Computed values

* CsMgAgTe$_2$ (space group I$\bar{4}$m2, #119): PBEsol+SOC (remark: doubtful: it includes the strain energy of another functional's geometry) formation enthalpy -0.8 eV atom⁻¹
* Ni$_2$AgIn$_3$ (space group Cmmm, #65): MACE-MPA-0 (machine-learned potential) formation enthalpy -0.1 eV atom⁻¹
* AgTlGeSe4 (space group I-4): PBEsol0 theoretical minimum vertical band gap 1.669 eV
* TiNBr (space group R$\bar{3}$m, #166): HSE06+D3(BJ) frequency of the lowest Γ-point optical mode (negative values denote imaginary frequencies) 89.42 cm-1